Computed values

| Formula | Symmetry | System | Functional | Remark | Result |
|---|---|---|---|---|---|
| ordered Sc$_{0.125}$Al$_{0.875}$N | #8 | $\mathrm{W_{Al}}$, ordered alloy, Wyckoff position 2a, neighbors: 4 N, mean distance 1.91 Å, optimal growth conditions for incorporation on this site, element-referenced chemical potentials W: 0 eV, Al: -2.23 eV | r2SCAN with HSE06 band edges | the host itself is unstable; the chemical potentials are unsure; an unsure finite-size correction; not checked against measurements | energy of formation for net charge +3 with the electron chemical potential at the VBM -4.66 eV; energy of formation for net charge -3 with the electron chemical potential at the VBM 18.45 eV; energy of formation for net charge -4 with the electron chemical potential at the VBM 24.26 eV |
| rock-salt MgO | - | $\mathrm{C_{O}}$, under the most favourable growth conditions for the dopant, Δμ_C = 0 eV and Δμ_O = -5.95 eV relative to the elemental phases | r2SCAN with HSE06 band edges | an unsure finite-size correction; not checked against measurements | energy of formation for net charge +6 with the electron chemical potential at the VBM -3.00 eV; energy of formation for net charge +5 with the electron chemical potential at the VBM -3.09 eV; energy of formation for net charge +4 with the electron chemical potential at the VBM -3.19 eV; energy of formation for net charge +3 with the electron chemical potential at the VBM -0.66 eV |
| zinc-blende AlAs | - | $\mathrm{Zn_{i}}$, at the chemical-potential limit giving the lowest formation energy, Δμ(Zn) = 0 eV (elemental reference) | r2SCAN with HSE06 band edges | a lower state may be missing; not checked against measurements | energy of formation for net charge +2 with the electron chemical potential at the VBM 0.05 eV; energy of formation for net charge +1 with the electron chemical potential at the VBM 1.33 eV; energy of formation for net charge 0 with the electron chemical potential at the VBM 2.57 eV; midgap formation energy 2.14 eV |
| anosovite-type Ta$_3$N$_5$ | - | $\mathrm{Br_{N}}$, Wyckoff position 8f, coordinated by 3 Ta at 2.01 Å on average, μ_Br − μ_Br(element) = -1.08 eV and μ_N − μ_N(element) = -1.02 eV | r2SCAN with HSE06 band edges | not converged with the cell's size; not checked against measurements | energy of formation for net charge +2 with the electron chemical potential at the VBM -1.04 eV; midgap formation energy 1.23 eV |
| cubic diamond (C) | - | $\mathrm{Ba_{C}}$, under the most favourable growth conditions for the dopant, Δμ_Ba = -1 eV and Δμ_C = 0.12 eV relative to the elemental phases | r2SCAN with HSE06 band edges | not converged with the cell's size; not checked against measurements | energy of formation for net charge +1 with the electron chemical potential at the VBM 23.59 eV; energy of formation for net charge 0 with the electron chemical potential at the VBM 25.44 eV; energy of formation for net charge -1 with the electron chemical potential at the VBM 29.07 eV; energy of formation for net charge -2 with the electron chemical potential at the VBM 33.26 eV; midgap formation energy 25.44 eV |
| 4H-SiC | #186 | $\mathrm{Ir_{Si}}$, at the 2b Wyckoff position, CN = 4 (C), d$_{avg}$ = 1.89 Å, growth conditions most favourable for incorporation, Δμ(Ir) = -0.87 eV, Δμ(Si) = -0.59 eV, zero = pure element | r2SCAN with HSE06 band edges | an unsure finite-size correction; not checked against measurements | energy of formation for net charge -3 with the electron chemical potential at the VBM 14.22 eV |
| polar orthorhombic ZrO$_2$ | - | $\mathrm{Ru_{i}}$, at the chemical-potential limit giving the lowest formation energy, Δμ(Ru) = 0 eV (elemental reference) | r2SCAN with HSE06 band edges | a lower state may be missing; an unsure finite-size correction; not checked against measurements | energy of formation for net charge +4 with the electron chemical potential at the VBM -4.43 eV |
| alpha-Al2O3 | R-3c | Y on Al's site, in the growth that favours it most, with chemical potentials relative to the elements of -1.83 eV for Y and -0.02 eV for Al | r2SCAN with HSE06 band edges + a polaron self-interaction correction | not checked against measurements | energy of formation for net charge +1 with the electron chemical potential at the VBM 1.76 eV |
| B-Nb2O5 | C2/c | S on O's site, on the 8f site with 2 Nb neighbours at a mean 1.94 Å, in the growth that favours it most, with chemical potentials relative to the elements of -0.15 eV for S and -2.71 eV for O | r2SCAN with HSE06 band edges | an unsure finite-size correction; not checked against measurements | energy of formation for net charge +6 with the electron chemical potential at the VBM -13.26 eV |
| CuAu-ordered GaAlAs2 | P-4m2 | In on Ga's site, an ordered alloy, in the growth that favours it most, with chemical potentials relative to the elements of -0.78 eV for In and -0.9 eV for Ga | r2SCAN with HSE06 band edges | not checked against measurements | energy of formation for net charge 0 with the electron chemical potential at the VBM 0.11 eV; midgap formation energy 0.11 eV |
| 2H-MoS2 | P63/mmc | Ru on Mo's site, with the pure elements as reservoirs | DFT-HSE06 | a lower state may be missing; a hybrid suits this metal reservoir poorly; not checked against measurements | energy of formation for net charge -1 with the electron chemical potential at the VBM 3.98 eV |
| cubic Y$_2$O$_3$ | - | $\mathrm{B_{Y}}$, at the 8a Wyckoff position, CN = 6 (O), d$_{avg}$ = 2.28 Å, growth conditions most favourable for incorporation, Δμ(B) = -5.54 eV, Δμ(Y) = -8.04 eV, zero = pure element | r2SCAN with HSE06 band edges | an unsure finite-size correction; not checked against measurements | energy of formation for net charge +4 with the electron chemical potential at the VBM 0.13 eV |
| t-HfO$_2$ | - | $\mathrm{Si_{Hf}}$, under the most favourable growth conditions for the dopant, Δμ_Si = 0 eV and Δμ_Hf = -1.82 eV relative to the elemental phases | r2SCAN with HSE06 band edges | not checked against measurements | energy of formation for net charge +3 with the electron chemical potential at the VBM -2.21 eV; energy of formation for net charge +2 with the electron chemical potential at the VBM -0.79 eV; energy of formation for net charge 0 with the electron chemical potential at the VBM 1.60 eV; midgap formation energy 1.60 eV |
| rhombohedral Sb$_2$Te$_3$ | #166 | $\mathrm{Fe_{Sb}}$, under the most favourable growth conditions for the dopant, Δμ_Fe = -0.1 eV and Δμ_Sb = -0.18 eV relative to the elemental phases | r2SCAN+rVV10 with HSE06 band edges | an unsure finite-size correction; not checked against measurements | energy of formation for net charge 0 with the electron chemical potential at the VBM 0.58 eV; energy of formation for net charge -1 with the electron chemical potential at the VBM 0.59 eV; midgap formation energy 0.37 eV |
| ZnInGaO$_4$ | #160 | $\mathrm{Ca_{In}}$, under the most favourable growth conditions for the dopant, Δμ_Ca = -5.47 eV and Δμ_In = -2.98 eV relative to the elemental phases | r2SCAN with HSE06 band edges | not checked against measurements | energy of formation for net charge +1 with the electron chemical potential at the VBM 2.46 eV; energy of formation for net charge -1 with the electron chemical potential at the VBM 2.69 eV; midgap formation energy 1.18 eV |
| ordered Hf$_{0.5}$Zr$_{0.5}$O$_2$ | #4 | $\mathrm{Si_{O}}$, chemically ordered alloy, host site 2a with 2 Zr/1 Hf/1 O coordination, d$_{avg}$ = 2.21 Å, in the growth limit that most favors the defect, μ_Si = -0.02 eV and μ_O = -4.64 eV vs. the elements | r2SCAN with HSE06 band edges | an unsure finite-size correction; not checked against measurements | energy of formation for net charge +6 with the electron chemical potential at the VBM -15.83 eV; energy of formation for net charge +5 with the electron chemical potential at the VBM -12.21 eV; energy of formation for net charge +4 with the electron chemical potential at the VBM -8.86 eV; midgap formation energy 1.29 eV |
| LiNbO3-type LiTaO$_3$ | - | $\mathrm{C_{Li}}$, under the most favourable growth conditions for the dopant, Δμ_C = 0 eV and Δμ_Li = -2.76 eV relative to the elemental phases | r2SCAN with HSE06 band edges | not checked against measurements | energy of formation for net charge +3 with the electron chemical potential at the VBM -6.97 eV; energy of formation for net charge +2 with the electron chemical potential at the VBM -2.60 eV; energy of formation for net charge +1 with the electron chemical potential at the VBM 1.14 eV; midgap formation energy 1.18 eV |
| YAl$_3$N$_4$ | #8 | $\mathrm{Cu_{Al}}$, ordered alloy, Wyckoff position 2a, neighbors: 4 N, mean distance 1.96 Å, optimal growth conditions for incorporation on this site, element-referenced chemical potentials Cu: 0 eV, Al: -2.23 eV | r2SCAN with HSE06 band edges | the host itself is unstable; the chemical potentials are unsure; an unsure finite-size correction; not checked against measurements | energy of formation for net charge +4 with the electron chemical potential at the VBM 0.70 eV |
| sinoite (Si$_2$ON$_2$) | - | $\mathrm{Ge_{Si}}$, under the most favourable growth conditions for the dopant, Δμ_Ge = 0 eV and Δμ_Si = -1.69 eV relative to the elemental phases | r2SCAN with HSE06 band edges | an unsure finite-size correction; not checked against measurements | energy of formation for net charge -3 with the electron chemical potential at the VBM 18.77 eV; energy of formation for net charge -4 with the electron chemical potential at the VBM 25.55 eV |
| beta-Ga$_2$O$_3$ | - | $\mathrm{Pt_{i}}$, at the chemical-potential limit giving the lowest formation energy, Δμ(Pt) = 0 eV (elemental reference) | r2SCAN with HSE06 band edges | a lower state may be missing; the defect may not keep this charge in a larger cell; an unsure finite-size correction; not checked against measurements | energy of formation for net charge +6 with the electron chemical potential at the VBM -2.57 eV |
| ordered Ge$_{0.25}$Si$_{0.75}$ | #115 | $\mathrm{Pb_{Si}}$, ordered alloy, Wyckoff 2g, site coordination 2 Si + 2 Ge, d$_{avg}$ = 2.38 Å, optimal growth for incorporation on this site, Δμ(Pb) = 0 eV and Δμ(Si) = 0 eV vs. the pure elements | r2SCAN with HSE06 band edges | not checked against measurements | energy of formation for net charge 0 with the electron chemical potential at the VBM 1.18 eV; midgap formation energy 1.18 eV |
| 2H-WSe$_2$ | - | $\mathrm{Bi_{W}}$, atoms exchanged with reservoirs of the pure elements | DFT-HSE06 | a hybrid suits this metal reservoir poorly; not checked against measurements | energy of formation for net charge -2 with the electron chemical potential at the VBM 7.07 eV |
| wurtzite BeO | P63mc | Cu on Be's site, in the growth that favours it most, with chemical potentials relative to the elements of -0.47 eV for Cu and -4.85 eV for Be | r2SCAN with HSE06 band edges | an unsure finite-size correction; not checked against measurements | energy of formation for net charge -3 with the electron chemical potential at the VBM 24.81 eV |
| β-Si$_3$N$_4$ | - | $\mathrm{Sb_{Si}}$, under the most favourable growth conditions for the dopant, Δμ_Sb = 0 eV and Δμ_Si = -1.6 eV relative to the elemental phases | r2SCAN with HSE06 band edges | not converged with the cell's size; an unsure finite-size correction; not checked against measurements | energy of formation for net charge -3 with the electron chemical potential at the VBM 18.36 eV; energy of formation for net charge -4 with the electron chemical potential at the VBM 24.42 eV; energy of formation for net charge -5 with the electron chemical potential at the VBM 30.27 eV |
| tetragonal PbTiO$_3$ | - | $\mathrm{As_{i}}$, at the chemical-potential limit giving the lowest formation energy, Δμ(As) = 0 eV (elemental reference) | r2SCAN with HSE06 band edges | a lower state may be missing; not checked against measurements | energy of formation for net charge +3 with the electron chemical potential at the VBM -1.38 eV; energy of formation for net charge +2 with the electron chemical potential at the VBM 0.92 eV; energy of formation for net charge +1 with the electron chemical potential at the VBM 2.82 eV; energy of formation for net charge 0 with the electron chemical potential at the VBM 5.08 eV; energy of formation for net charge -1 with the electron chemical potential at the VBM 6.94 eV; midgap formation energy 3.20 eV |
| B-Ta2O5 | C2/c | Mo on Ta's site, with the pure elements as reservoirs | DFT-HSE06 | not converged with the cell's size; a hybrid suits this metal reservoir poorly; not checked against measurements | energy of formation for net charge -3 with the electron chemical potential at the VBM 15.76 eV |
| h-BN | - | $\mathrm{La_{B}}$, under the most favourable growth conditions for the dopant, Δμ_La = -2.61 eV and Δμ_B = -1.77 eV relative to the elemental phases | r2SCAN+rVV10 with HSE06 band edges | not converged with the cell's size; not checked against measurements | energy of formation for net charge +1 with the electron chemical potential at the VBM 3.77 eV; energy of formation for net charge 0 with the electron chemical potential at the VBM 4.76 eV; energy of formation for net charge -1 with the electron chemical potential at the VBM 9.74 eV; midgap formation energy 4.76 eV |
| rutile SnO$_2$ | #136 | $\mathrm{Ce_{Sn}}$, under the most favourable growth conditions for the dopant, Δμ_Ce = -5.6 eV and Δμ_Sn = -0.04 eV relative to the elemental phases | r2SCAN with HSE06 band edges | not checked against measurements | energy of formation for net charge 0 with the electron chemical potential at the VBM 1.48 eV; midgap formation energy 1.48 eV |
| ordered In$_{0.125}$Al$_{0.875}$N | #8 | $\mathrm{Zn_{In}}$, ordered alloy, Δμ_Zn = -0.03 eV and Δμ_In = 0 eV relative to the elemental phases | r2SCAN with HSE06 band edges | not checked against measurements | energy of formation for net charge -1 with the electron chemical potential at the VBM 2.29 eV; midgap formation energy 0.02 eV |
| zinc-blende InP | - | $\mathrm{Pd_{i}}$, at the chemical-potential limit giving the lowest formation energy, Δμ(Pd) = -0.83 eV (elemental reference) | r2SCAN+rVV10 with HSE06 band edges | a lower state may be missing; not checked against measurements | energy of formation for net charge +1 with the electron chemical potential at the VBM 1.38 eV; energy of formation for net charge 0 with the electron chemical potential at the VBM 1.64 eV; midgap formation energy 1.64 eV |
| bixbyite In$_2$O$_3$ | - | $\mathrm{K_{i}}$, at the chemical-potential limit giving the lowest formation energy, Δμ(K) = -1.11 eV (elemental reference) | r2SCAN with HSE06 band edges | a lower state may be missing; not checked against measurements | energy of formation for net charge +1 with the electron chemical potential at the VBM 1.14 eV; midgap formation energy 2.45 eV |
| sellaite (MgF$_2$) | - | $\mathrm{S_{F}}$, under the most favourable growth conditions for the dopant, Δμ_S = 0 eV and Δμ_F = -4.09 eV relative to the elemental phases | r2SCAN with HSE06 band edges | a lower state may be missing; an unsure finite-size correction; not checked against measurements | energy of formation for net charge +5 with the electron chemical potential at the VBM -5.37 eV |